Calculated properties

When C24H21F2NO3 (space group P1) is calculated with r²SCAN+rVV10, the elastic constant (C44) is 7.9 GPa, the elastic constant (C55) is 9.1 GPa, the elastic constant (C66) is 7.4 GPa, the elastic constant (C14) is -0.8 GPa, the elastic constant (C15) is 4.7 GPa and the elastic constant (C16) is -3.4 GPa.
We ran r²SCAN on Ti6C2ON3 (space group C2/m) and found that its elastic constant (C44) is 200 GPa, its elastic constant (C55) is 194 GPa, its elastic constant (C66) is 191 GPa, its elastic constant (C15) is 1.1 GPa, its elastic constant (C25) is 12.4 GPa and its elastic constant (C35) is 7.8 GPa.
We ran r²SCAN on BaCu6Te6S (space group P2) and found that its elastic constant (C46) is -0.6 GPa.
We ran r²SCAN+rVV10 on MnMoS4 (space group Cmm2) (remark: elastically unstable) and found that its elastic constant (C44) is -6.4 GPa, its elastic constant (C55) is 55.2 GPa and its elastic constant (C66) is 23.4 GPa.
When Sc2Mo (space group C2/m) is calculated with r²SCAN, the elastic constant (C44) is 45.2 GPa, the elastic constant (C55) is 40.8 GPa, the elastic constant (C66) is 43.2 GPa, the elastic constant (C15) is -9.2 GPa, the elastic constant (C25) is -3.9 GPa and the elastic constant (C35) is 20.6 GPa.
When Ba2Au4Ge3As (space group P-4m2) is calculated with r²SCAN, the elastic constant (C11) is 101 GPa, the elastic constant (C12) is 56.6 GPa, the elastic constant (C13) is 63.7 GPa, the elastic constant (C33) is 108 GPa, the elastic constant (C44) is 38.1 GPa and the elastic constant (C66) is 25.8 GPa.
When C6H6N2O3 (space group P-1) is calculated with r²SCAN+rVV10, the elastic constant (C24) is -2.6 GPa, the elastic constant (C25) is -0.6 GPa, the elastic constant (C26) is 0.5 GPa, the elastic constant (C34) is 10.1 GPa, the elastic constant (C35) is 1.9 GPa and the elastic constant (C36) is -1.1 GPa.
We ran r²SCAN+U+rVV10 on Cs3Fe2Br9 (space group P63/mmc) and found that its elastic constant (C11) is 29.6 GPa, its elastic constant (C12) is 11.0 GPa, its elastic constant (C13) is 7.3 GPa, its elastic constant (C33) is 32.5 GPa and its elastic constant (C44) is 7.1 GPa.
We ran r²SCAN on VCrNiIr (space group Pmmm) and found that its elastic constant (C11) is 286 GPa, its elastic constant (C12) is 169 GPa, its elastic constant (C13) is 182 GPa, its elastic constant (C22) is 266 GPa, its elastic constant (C23) is 140 GPa and its elastic constant (C33) is 370 GPa.
When KGaH2 (space group Cmcm) is calculated with r²SCAN, the elastic constant (C11) is 37.6 GPa, the elastic constant (C12) is 6.9 GPa, the elastic constant (C13) is 13.1 GPa, the elastic constant (C22) is 34.7 GPa, the elastic constant (C23) is 9.6 GPa and the elastic constant (C33) is 74.6 GPa.
When RuSn2 (space group I4/mcm) is calculated with r²SCAN, the elastic constant (C11) is 232 GPa, the elastic constant (C12) is 87.3 GPa, the elastic constant (C13) is 86.8 GPa, the elastic constant (C33) is 214 GPa, the elastic constant (C44) is 66.2 GPa and the elastic constant (C66) is 70.4 GPa.
When Ba8CaAu4 (space group C2/m) is calculated with r²SCAN, the elastic constant (C11) is 23.5 GPa, the elastic constant (C12) is 9.7 GPa, the elastic constant (C13) is 9.1 GPa, the elastic constant (C22) is 23.7 GPa, the elastic constant (C23) is 10.2 GPa and the elastic constant (C33) is 22.9 GPa.
We ran r²SCAN+rVV10 on InAsS4 (space group I-4) and found that its elastic constant (C16) is 0.4 GPa.
We ran r²SCAN on W2Co5Rh (space group Amm2) and found that its elastic constant (C11) is 461 GPa, its elastic constant (C12) is 129 GPa, its elastic constant (C13) is 131 GPa, its elastic constant (C22) is 415 GPa, its elastic constant (C23) is 199 GPa and its elastic constant (C33) is 477 GPa.
We ran r²SCAN on Mg3IrGa3 (space group C2/m) and found that its elastic constant (C46) is 2.5 GPa.
We ran r²SCAN on AgCuO2 (space group C2/m) and found that its elastic constant (C46) is -5.2 GPa.
When GdNbO4 (space group P2/c) is calculated with r²SCAN, the elastic constant (C44) is 63.6 GPa, the elastic constant (C55) is 59.4 GPa, the elastic constant (C66) is 64.6 GPa, the elastic constant (C15) is 19.7 GPa, the elastic constant (C25) is -0.5 GPa and the elastic constant (C35) is -2.5 GPa.
We ran r²SCAN on CaMg3Zn (space group P21/m) and found that its elastic constant (C46) is -2.0 GPa.
We ran r²SCAN+U on Fe3Cr2Sb(PO4)6 (space group P1) and found that its elastic constant (C45) is 4.1 GPa, its elastic constant (C46) is -2.0 GPa and its elastic constant (C56) is -4.7 GPa.
When Ca2Pd3Sb2 (space group C2/m) is calculated with r²SCAN, the elastic constant (C46) is 1.4 GPa.
We ran r²SCAN on Ca2B5 (space group C2/c) and found that its elastic constant (C46) is -30.8 GPa.
When Sr3Co2NbO9 (space group C2) is calculated with r²SCAN+U, the elastic constant (C44) is 57.0 GPa, the elastic constant (C55) is 81.0 GPa, the elastic constant (C66) is 58.8 GPa, the elastic constant (C15) is 14.1 GPa, the elastic constant (C25) is 8.4 GPa and the elastic constant (C35) is 5.5 GPa.
We ran r²SCAN on La4Zr3O12 (space group P1) and found that its elastic constant (C24) is 38.6 GPa, its elastic constant (C25) is 13.0 GPa, its elastic constant (C26) is 2.0 GPa, its elastic constant (C34) is 20.0 GPa, its elastic constant (C35) is 16.7 GPa and its elastic constant (C36) is 5.2 GPa.
When Y3Zn2Ge4 (space group C2/m) is calculated with r²SCAN, the elastic constant (C44) is 42.2 GPa, the elastic constant (C55) is 35.1 GPa, the elastic constant (C66) is 65.0 GPa, the elastic constant (C15) is 2.5 GPa, the elastic constant (C25) is -2.8 GPa and the elastic constant (C35) is -0.5 GPa.